When Ba4SeTe3 (space group Cmmm) is calculated with LAK, the mean atomic volume is 43.7 Å^3/atom.
When iridium monoboride (space group Cmcm) is calculated with PBEsol, the mean atomic volume is 11.1 Å^3/atom.
We ran PBEsol on Ru4Mn2ScHf5 (space group I4/mmm) and found that its mean atomic volume is 15.9 Å^3/atom.
When Sn2InAg (space group P4/mmm) is calculated with PBEsol, the mean atomic volume is 23.6 Å^3/atom.
When Co6Al3Ga5 (space group Pm) is calculated with PBEsol, the mean atomic volume is 12.6 Å^3/atom.
We ran HSE06 on Al4Se3STe2 (space group Cm) and found that its mean atomic volume is 28.1 Å^3/atom.
We ran r2SCAN on Ni6TaCa (space group P4/mmm) and found that its mean atomic volume is 12.8 Å^3/atom.
When CdAg2SiSeTe3 (space group P1) is calculated with r2SCAN, the mean atomic volume is 30.0 Å^3/atom.